First-principles data

When Ca2LaCBi [P4/mmm] is calculated with r²SCAN+rVV10, the average QTAIM charge of Ca is 1.35 e, the average QTAIM charge of La is 1.42 e, the average QTAIM charge of C is -2.16 e and the average QTAIM charge of Bi is -1.97 e.
We ran r²SCAN+rVV10 on trigonal LaPd2Sb2Sr [P-3m1] and found that its average QTAIM charge of Sr is 1.44 e, its average QTAIM charge of La is 1.65 e, its average QTAIM charge of Pd is -0.82 e and its average QTAIM charge of Sb is -0.72 e.